DFT results

| Crystal | Symmetry | Case | Theory | Remark | Result |
|---|---|---|---|---|---|
| Pt2Si3 | P63/mmc, hexagonal | +2.4% biaxial strain in the (0001) plane | GGA-PBEsol | - | near-Fermi-level density of states (DOS, window half-width ≈ 0.2 eV) 0.320 states/eV per atom |
| ordered In2.5Ga0.5AlN3Sb | Pm, monoclinic | - | PET-MAD-S 1.6 (machine-learned potential) | without LO-TO splitting | top zone-centre optical mode 728 cm⁻¹ |